First-principles data

[r²SCAN+SOC] AlC2Nb4P(11-20) (No. 187), thickness t = 7.9 Å: surface energy = 2.6 J/m2
[DFT-LDA] Ca2Pd(10-10) (No. 189), thickness t = 6.8 Å (remark: doubtful: it includes the strain energy of another functional's geometry): surface energy = 0.8 J/m2
[GGA-PBEsol] LaO6OsRb2(110) (No. 225), thickness t = 9.0 Å: surface energy = 0.8 J/m2
[BEEF-vdW] AuLiS2(100) (No. 12), thickness t = 13.4 Å: surface energy = 0.3 J/m2
[HSE] C3Ti3V(001) (No. 63), thickness t = 8.6 Å (remark: doubtful: it includes the strain energy of another functional's geometry): surface energy = 1.8 J/m2
[GGA-PBEsol] Fe4Pd3Pt2(100) (No. 12), thickness t = 4.0 Å: surface energy = 2.3 J/m2
[GGA-PBEsol] Au6Ag2In (C2/m), (010) surface, 4.2 Å film: surface energy = 1.1 J/m2
[GGA-PBEsol] BeMgTe3Zn(11-20) (No. 156), thickness t = 4.2 Å: surface energy = 0.3 J/m2
[GGA-PBEsol] As2Ga4NSb(100) (No. 121), thickness t = 8.3 Å (remark: doubtful: the cells may differ in a second way, such as a distortion that only some of them made, so their differences needn't come from the stated change): surface energy = 1.0 J/m2
[r²SCAN] PbSnTe2 (R3m), (11-20) surface, 4.4 Å film: surface energy = 0.2 J/m2
[BLYP] B2Co2Nb(010) (No. 36), thickness t = 19.0 Å (remark: doubtful: it includes the strain energy of another functional's geometry): surface energy = 2.7 J/m2
[rVV10] cupric molybdate-III(100), thickness t = 13.9 Å (remark: not the ground state; doubtful: it includes the strain energy of another functional's geometry): surface energy = 2.6 J/m2